Calculated properties

Within harmonic transition-state theory on RPBE//rev-vdW-DF2, the surface reaction cyclo[C(CH2CH3)CH2CH2CH2CH](ads) → cyclo[C(CH2CH3)CH2CH2CHCH](ads) + H(ads) on Rh(111) (remark: the reactant is unbound in this method, so this means little) is found to have a log10(k1/s⁻¹), forward step, T = 200 °C of 9.2, a log10(k1/s⁻¹), forward step, T = 300 °C of 9.9 and a log10(k1/s⁻¹), forward step, T = 400 °C of 10.4.
Si(CH3)2(OC(CH3)(CHC(CH3)(O)))* → Si(CH3)(OC(CH3)(CHC(CH3)(O)))* + CH3* on the Ru(0001) surface was studied in harmonic transition-state theory on RPBE//rev-vdW-DF2, where its log10(k1/s⁻¹), forward step, T = 200 °C equals 10.0, its log10(k1/s⁻¹), forward step, T = 300 °C equals 10.5, its log10(k1/s⁻¹), forward step, T = 400 °C equals 10.9 and its 300 °C reverse rate constant per site at unit coverages, log10(k/s⁻¹) equals 6.5.
the reaction SiH2Br2* → SiHBr2* + H* on Mo(110) was studied in harmonic transition-state theory on optB88-vdW//rev-vdW-DF2 (remark: the same calculation in rev-vdW-DF2 missed its lab check on barriers; it probably has a faster way to split; the saddle is mainly another motion than the bond's breaking; further bonds break past the saddle), where its log10(k1/s⁻¹), forward step, T = 200 °C equals 12.2, its log10(k1/s⁻¹), forward step, T = 300 °C equals 12.3, its log10(k1/s⁻¹), forward step, T = 400 °C equals 12.4, its 300 °C reverse rate constant per site at unit coverages, log10(k/s⁻¹) equals 11.8 and its log10 of the reactive sticking probability at 300 °C equals 0.0.
the bond scission of adsorbed CCHCHO that gives CHCHC* and O* on iridium (111) was studied in harmonic transition-state theory on rev-vdW-DF2 (remark: this method missed its lab check on barriers), where its log10(k1/s⁻¹), forward step, T = 200 °C equals -2.7, its log10(k1/s⁻¹), forward step, T = 300 °C equals 0.0, its log10(k1/s⁻¹), forward step, T = 400 °C equals 1.9 and its 300 °C reverse rate constant per site at unit coverages, log10(k/s⁻¹) equals 2.3.
the reaction COOH* → CO* + OH* on Ni/Si-terminated NiSi(111) was studied in harmonic transition-state theory on rev-vdW-DF2 (remark: this method missed its lab check on barriers), where its log10(k1/s⁻¹), forward step, T = 200 °C equals 7.7, its log10(k1/s⁻¹), forward step, T = 300 °C equals 8.7, its log10(k1/s⁻¹), forward step, T = 400 °C equals 9.5 and its 300 °C reverse rate constant per site at unit coverages, log10(k/s⁻¹) equals 0.6.
Within harmonic transition-state theory on RPBE//rev-vdW-DF2, the reaction CH2* → CH* + H* on Ni-terminated δ-Ni2Si(100) (axes b < a < c) is found to have a log10(k1/s⁻¹), forward step, T = 200 °C of 4.2, a log10(k1/s⁻¹), forward step, T = 300 °C of 5.7, a log10(k1/s⁻¹), forward step, T = 400 °C of 6.9 and a 300 °C reverse rate constant per site at unit coverages, log10(k/s⁻¹) of 8.7.
Within harmonic transition-state theory on RPBE//rev-vdW-DF2, scission of surface-bound Co(C2H5)Cl into surface-bound CoCl and C2H5 on the Al/Co termination of CoAl(110) (remark: the program warned about an electronic state) is found to have a log10(k1/s⁻¹), forward step, T = 200 °C of 9.8, a log10(k1/s⁻¹), forward step, T = 300 °C of 10.2, a log10(k1/s⁻¹), forward step, T = 400 °C of 10.5 and a 300 °C reverse rate constant per site at unit coverages, log10(k/s⁻¹) of 7.8.
SiCl3F(ads) → SiCl3(ads) + F(ads) on Si-terminated Mo3Si(110) was studied in harmonic transition-state theory on RPBE//rev-vdW-DF2 (remark: DFT didn't follow the whole path; the reactant is unbound in this method, so this means little), where its log10(k1/s⁻¹), forward step, T = 200 °C equals 4.8, its log10(k1/s⁻¹), forward step, T = 300 °C equals 6.1 and its log10(k1/s⁻¹), forward step, T = 400 °C equals 7.0.